Simulation summary

Si4Ge3C (P-43m) / MACE-MPA-0 (machine-learned potential) / E_mix (ref. SiC and SiGe, both F-43m): 259.0 meV/atom